Formula; Symmetry; System; Method; Remark; Specific surface energy [J/m2]
tetragonal Hg2SiS4; I-42m, #121; (101) surface plane, 5.0 Å thick film; DFT (LDA); doubtful: it includes the strain energy of another functional's geometry; 0.3
tetragonal yttrium tetraboride; P4/mbm, #127; (101) surface plane, 5.2 Å thick film; hybrid DFT (HSE06); doubtful: it includes the strain energy of another functional's geometry; 2.5
tetragonal ZnMoZrHf; P4mm, #99; (110) surface plane, 11.9 Å thick film; hybrid DFT (HSE06); doubtful: it includes the strain energy of another functional's geometry; 2.1
TiCuSn4; P4/mcc; (101) surface, 8.4 Å film; DFT (r2SCAN); -; 0.6
rhombohedral magnesium zirconium trioxide; R-3, #148; (11-20) surface plane, 5.3 Å thick film; DFT (PBEsol); -; 1.1
TiAu3Zn2; P4/mmm; (110) surface, 10.8 Å film; DFT (r2SCAN); -; 1.2
LaCo2Ga5; Immm; (010) surface, 6.8 Å film; BEEF-vdW; doubtful: it includes the strain energy of another functional's geometry; 1.2
hexagonal GaPtSr; P-6m2, #187; (11-20) surface plane, 8.6 Å thick film; PET-OMAD-S (machine-learned potential); -; 0.9
trigonal Ag3MgCa2; P-3m1, #164; (10-10) surface plane, 8.7 Å thick film; HSEsol; doubtful: it includes the strain energy of another functional's geometry; 0.8
V2Mo13; P-1; (001) surface, 12.7 Å film; BLYP; doubtful: it includes the strain energy of another functional's geometry; 2.6
YRuSi; P4/nmm; (100) surface, 14.6 Å film; HISS; doubtful: it includes the strain energy of another functional's geometry; 2.0
GaAl2P3; P31m; (10-10) surface, 11.6 Å film; PET-OMat-S (machine-learned potential); -; 0.7
PtNiF2; R-3m; (11-20) surface, 8.4 Å film; r2SCAN+rVV10; -; 0.9
tetragonal CuCsF3; P4/mbm, #127; (100) surface plane, 9.7 Å thick film; DFT (PBEsol); doubtful; 0.2
monoclinic GaIn2Te3; C2/m, #12; (100) surface plane, 19.2 Å thick film; DFT (r2SCAN); -; 0.2
monoclinic BiIrP; P2_1/c, #14; (001) surface plane, 11.7 Å thick film; PET-MAD-S 1.6 (machine-learned potential); -; 1.1